Simulation summary

TaNiIr [Cmcm] was studied in r²SCAN, where its average atomic basin volume of tantalum from Bader analysis equals 12.9 Å3, its average atomic basin volume of nickel from Bader analysis equals 11.7 Å3 and its average atomic basin volume of iridium from Bader analysis equals 19.5 Å3. SrCrC [P4/nmm] was studied in r2SCAN+rVV10, where its DOS at E_F equals 0.39 per eV per atom. trigonal CaLaPt2P2 [P-3m1, no. 164] was studied in r²SCAN, where its modulus of the lanthanum nuclear quadrupole coupling e²Qq/h equals 17.5 MHz, its frequency of the uppermost La NQR line equals 3.76 MHz, its zz component of the P electric-field-gradient tensor in its principal axis system equals -4.63 ×10²¹ V/m² and its η_Q(P) equals 0.00. tetragonal Ba2GaAl7 [P-4m2, no. 115] was studied in r²SCAN, where its average net Bader charge per Ba atom equals 1.16 e, its average net Bader charge per Ga atom equals -0.98 e and its average net Bader charge per Al atom equals -0.19 e. Within r2SCAN+rVV10, tetragonal Rb3HgCl5 [I4/mcm, no. 140] is found to have an energy separation between the two highest valence bands of 0.00 eV. Within r²SCAN, tetragonal GdY(PO4)2 [I-4m2, no. 119] is found to have an energy distance to the opposite-spin VBM of 0.01 eV. Within r2SCAN+U, trigonal LiMnTiF6 [P321, no. 150] is found to have a B/G of 2.54, a compressional wave velocity of 5.90 km s⁻¹, a transverse elastic wave velocity v_t of 3.00 km s⁻¹, a mean sound speed of 3.36 km s⁻¹, a Debye temp. of 442 K and a minimum lattice contribution to the thermal conductivity of 1.3 W m⁻¹ K⁻¹. Within r²SCAN, orthorhombic Ba5Sr6Ca [Immm, no. 71] is found to have a cell volume per atom of 59.6 Å^3/atom. trigonal LiAgPdBr6 [P-31c, no. 163] was studied in r2SCAN+rVV10 shifted to the HSE06 gap, where its refractive index n (λ → ∞) equals 3.11, its ε_∞ equals 9.66, its refractive index at 589 nm equals 2.31, its static electronic birefringence equals 0.082, its birefringence at 589 nm equals 0.373 and its energy at which direct absorption first reaches 1 per micrometre equals 1.34 eV. Within r²SCAN, SrPtH3 [C2/c] is found to have a computed E_gap of 1.74 eV. AgCrSnS4 [Imma] was studied in r²SCAN, where its modulus of rigidity equals 31.0 GPa, its Young's modulus equals 82.2 GPa, its Poisson's ratio (μ) equals 0.33, its mass density equals 4.69 g/cm^3, its bulk modulus −V(∂P/∂V) equals 78.4 GPa and its universal anisotropy index A^U equals 0.57. In the lab, AgCrSnS4 (cubic, Fd-3m) shows a density of 4.752 g/cm³ (polycrystal, X-ray density from lattice parameter). Mg8RhBi2 [C2/m] was studied in r²SCAN, where its imaginary part of the interband dielectric function at 0.5 eV equals 24, its imaginary part of the interband dielectric function at 0.75 eV equals 29, its imaginary part of the interband dielectric function at 1 eV equals 27, its imaginary part of the interband dielectric function at 1.25 eV equals 25, its imaginary part of the interband dielectric function at 1.5 eV equals 23 and its imaginary part of the interband dielectric function at 2 eV equals 26. Within r2SCAN+rVV10, hexagonal BaIn2P2 [P63/mmc, no. 194] is found to have a hole effective mass in the ab plane of 0.45 m_e and a hole effective mass along the c axis of 0.074 m_e. orthorhombic CsVSe3 [C2221, no. 20] was studied in r2SCAN+rVV10, where its partial DOS of V 3d states at E_F per eV and V atom equals 0.25 and its partial DOS of Se 4p states at E_F per eV and Se atom equals 0.31. Within r²SCAN, tetragonal GdLuHg2 [P4/mmm, no. 123] is found to have a cell volume per atom of 24.8 Å^3/atom. orthorhombic AuGa4Se7 [Pmn21, no. 31] was studied in r2SCAN+rVV10, where its average net Bader charge per Au atom equals 0.06 e, its average net Bader charge per Ga atom equals 1.06 e and its average net Bader charge per Se atom equals -0.61 e. monoclinic CuFeV4O12 [C2, no. 5] was studied in r2SCAN+U, where its band gap pressure coefficient equals -6.6 meV/GPa, its computed ∂E_g/∂(ln V) equals 0.45 eV, its computed hydrostatic deformation potential of the lowest direct gap (dE/d ln V) equals 0.45 eV, its d(log moment)/d(log volume) equals 0.03 and its bulk modulus −V(∂P/∂V) equals 67.6 GPa. GdDyZn2As2O2 [P4mm] was studied in r2SCAN shifted to the HSE06 gap, where its refractive index n (λ → ∞) equals 3.03, its ε_∞ equals 9.16, its refractive index at 589 nm equals 3.43, its static electronic birefringence equals 0.170, its birefringence at 589 nm equals 0.341 and its energy at which direct absorption first reaches 1 per micrometre equals 2.28 eV. Within r²SCAN, monoclinic Mg17GaAl11 [Cm, no. 8] is found to have a heat of formation of -0.03 eV atom⁻¹. monoclinic La4Sb2AsN2 [C2/m, no. 12] was studied in r2SCAN+rVV10, where its average atomic basin volume of lanthanum from Bader analysis equals 24.9 Å3, its average atomic basin volume of antimony from Bader analysis equals 48.3 Å3, its average atomic basin volume of arsenic from Bader analysis equals 38.6 Å3 and its average atomic basin volume of nitrogen from Bader analysis equals 16.7 Å3. Sr2Pd3GeSb4 [P-4m2] was studied in HSE06, where its computed band gap including spin-orbit coupling equals 0.00 eV. hexagonal V2AlB6 [P6/mmm, no. 191] was studied in r²SCAN, where its V 3d orbital occupancy per atom equals 3.9, its vanadium 3d band centre (filled states only, Fermi level at zero) equals -3.12 eV, its Al 3p orbital occupancy per atom equals 1.4, its aluminum 3p band centre (filled states only, Fermi level at zero) equals -9.07 eV, its B 2p orbital occupancy per atom equals 2.7 and its boron 2p band centre (filled states only, Fermi level at zero) equals -6.15 eV. cubic Li2PtSb [F-43m, no. 216] was studied in r²SCAN, where its intraband plasma frequency equals 6.23 eV, its rms band velocity at the Fermi level equals 8.88 ×10⁵ m/s and its product of resistivity and mean free path equals 11.6 ×10⁻¹⁶ Ω m². alpha-Cs2CdI4 [P21/m] was studied in r2SCAN+rVV10, where its DOS effective mass m_d* of the conduction band equals 0.46 m_e, its effective density of states for electrons at T = 300 K equals 7.7e+18 per cm³, its CB1–CB2 separation equals 0.55 eV, its hole effective mass equals 0.90 m_e, its hole DOS mass m_dh equals 2.2 m_e and its valence-band effective DOS at 300 K equals 8.1e+19 per cm³.